Compound & Space group & Functional & Remark & Formation energy [eV/atom] \\
\hline
In3GaAl2Sb5P & Cm & PBEsol & - & -0.12 \\
SnTaPt$_{2}$Se$_{8}$ & #10 & HSE06 & doubtful: it includes the strain energy of another functional's geometry & -0.50 \\
Y$_{2}$MnIr$_{4}$As$_{3}$ & #115 & SevenNet-l3i5 (machine-learned potential) & not the ground state; doubtful: it relaxed to a cell whose proportions differ from the given one's by over 8% & -0.71 \\
AlPTe2Se2 & P1 & MACE-MPA-0 (machine-learned potential) & - & -0.23 \\
La$_{2}$Ru$_{3}$CoGa$_{4}$ & #115 & HSE06 & - & -0.47 \\
CaAg$_{2}$SnSe$_{4}$ & #121 & PET-OMat-S (machine-learned potential) & - & -0.64 \\
Cu$_{2}$BiInSe$_{4}$ & #121 & r2SCAN & - & -0.37 \\
CoNiCu$_{3}$ & #8 & PBEsol & - & 0.04 \\
SnZrSe$_{4}$ & #12 & rev-vdW-DF2 & - & -0.79 \\
ScHfP2 & R-3m & MACE-MPA-0 (machine-learned potential) & - & -1.42 \\
HgGe2SnSe4 & Cmmm & LDA & doubtful: it includes the strain energy of another functional's geometry & -0.23 \\
Hf2VPt & P4/mmm & PBEsol & - & -0.51 \\
SrMg$_{2}$P$_{2}$O$_{8}$ & #160 & PBEsol & - & -2.60 \\
CaGeTe$_{2}$ & #227 & LDA & doubtful: it includes the strain energy of another functional's geometry & -0.86 \\
Ir$_{2}$AlB & #63 & PBEsol & - & -0.56 \\
La$_{2}$CuP$_{2}$O & #12 & WC & doubtful: it includes the strain energy of another functional's geometry & -1.78 \\
PdNi$_{6}$Cu$_{3}$Sn$_{2}$ & #164 & SevenNet-0 (machine-learned potential) & - & -0.08 \\
MnPdPt$_{2}$Ni$_{2}$ & #10 & PET-OMat-S (machine-learned potential) & - & -0.13 \\
Ni3Cu2Al & C2/m & PET-OMat-S (machine-learned potential) & - & -0.24 \\
Zr$_{2}$Ti$_{2}$Zn & #65 & optB88-vdW & doubtful: it includes the strain energy of another functional's geometry & -0.05 \\
Nb$_{2}$NiBi & #11 & HSE06 & - & 0.04 \\
Ca$_{2}$ScIn$_{9}$ & #139 & optB88-vdW & doubtful: it includes the strain energy of another functional's geometry & -0.31 \\
Cd3PCl3 & Pm & HSE06 & - & -0.86 \\
Cs$_{2}$ScI$_{5}$ & #123 & r2SCAN & - & -1.78 \\